Calculated properties

compound, symmetry, method, hole conductivity effective mass (directional harmonic mean) [m_0]
RbClF6, "R-3m, #166", r²SCAN, 4.686